Computed values

According to LAK with a full core hole on r2SCAN geometries, an O atom (of a hydroxyl; neighbours Ga at 1.89 Å (which has 5 O), Ga at 1.90 Å (5 O); H at 1.004 Å; 1.0 Å from the defect) at interstitial H (charge +1; as a hydroxyl; nearest metals Zn at 2.4 Å, Ga at 2.6 Å, Ga at 2.6 Å, Zn at 2.8 Å and Zn at 2.8 Å) in amorphous gallium-zinc oxide (5:1 Ga:Zn) (remark: such values missed their lab check; a learned potential made the glass) has a shift of the onset of the O K-edge absorption (relative to the same atom without the defect) of 1.83 eV and a shift of the centroid of the O K-edge absorption (relative to the same atom without the defect) of 1.18 eV. According to r2SCAN with half a core hole, an O atom (neighbours Zn at 2.11 Å (which has 5 O), Zn at 2.16 Å (4 O), In at 2.17 Å (5 O), In at 2.18 Å (3 O); 2.62 Å from the defect) at an O vacancy (charge 0; the missing O was bonded to 2 In and 1 Zn; nearest metals In at 1.2 Å, In at 2.1 Å, Zn at 2.2 Å, Zn at 3.1 Å and In at 3.4 Å) in amorphous indium-zinc oxide (5:1 In:Zn) (remark: such values missed their lab check; a learned potential made the glass) has a shift of the onset of the O K-edge absorption (relative to the same atom without the defect) of -0.30 eV and a shift of the centroid of the O K-edge absorption (relative to the same atom without the defect) of -0.07 eV.